Simulation summary

amorphous InGaZnO4 (cooled at 3 K/ps), O atom (neighbours Ga at 1.90 Å (which has 3 O), Zn at 1.95 Å (4 O), Zn at 2.02 Å (4 O), Zn at 2.04 Å (4 O); 2.84 Å from the defect) at an O vacancy (charge +1; the missing O was bonded to 1 Ga and 3 Zn; nearest metals Ga at 1.8 Å, Zn at 2.1 Å, Zn at 2.9 Å, Zn at 3.1 Å and Ga at 3.3 Å) / r²SCAN (remark: a learned potential made the glass; it may ionize in a larger cell; this form is never the stable one in HSE06) / net s spin on the atom (in its PAW sphere) 0.007 electrons / net p spin on the atom (in its PAW sphere) 0.058 electrons